First-principles data

Compound  Space group  System  Method  Remark  Result
(11-20)-oriented HfZrCN surface  P3m1  thickness t = 6.4 Å  AM05  -  DOS within ~0.2 eV of EF 0.416 states/eV per atom
Ba3La4O9  R3  Sc substituting for La (site 4 of 4), 1 in 8  HSE06  -  a-axis length 6.268 Å; unit cell dimension c 26.67 Å; average distance from the impurity site to the 6 nearest atoms 2.163 Å; relative change in volume per atom -3.760 %
ReSeTe  P-1  sheet, 1 layer  MS-B86bl  -  ionization potential (IP) 4.74 eV
CaPt6B2  P-31m  neutral B vacancy, 27-atom cell  rMS-RPBEl  -  DOS within ~0.4 eV of EF 0.360 states/eV per atom
MnFe3Co  -  (010)-oriented slab, ≈8-Å-thick layer with the outermost Mn substituted by Pd, indices in the ordered crystal's lattice basis  HSE06  -  magnetic moment per atom 2.55 μB/atom
(111)-oriented Y2FeGa6 surface  Fm-3m  thickness t = 9.9 Å  PBEsol  -  mean nearest-neighbour (NN) spacing 2.548 Å; slab thickness between the outermost nuclei 7.998 Å; minimum distance between any two atoms 2.420 Å
TaWSSe3  P3m1  -  r2SCAN+rVV10  -  a-axis length 3.344 Å; unit cell dimension c 25.73 Å
Y6Cu2Zn3Ag  I4mm  -  PBEsol  -  cell volume per atom 21.4 Å3/atom
Fe6Ga  R-3m  -  MACE-MPA-0 (machine-learned potential)  -  elastic stiffness c44 68.01 GPa; Poisson's ratio (Voigt–Reuss–Hill average) 0.312; longitudinal sound velocity vl (polycrystalline) 5.954 km/s; shear sound speed (polycrystalline) 3.111 km/s; elastic Debye temperature θD 451.1 K
Hf3Ru4Al  Pmmm  -  HSE06  -  heat of formation -0.99 eV atom⁻¹
(11-20)-oriented Sc2O surface  P-3m1  thickness t = 6.4 Å  PET-MAD-S 1.6 (machine-learned potential)  -  specific surface energy 1.20 J/m2
In2Ga4Te5Se  -  Sb substitutional on Te (Sb_{Te}) (site 3 of 5) in a sheet, substitution level 1/15  HSE06  doubtful  conduction band minimum below the vacuum level 5.29 eV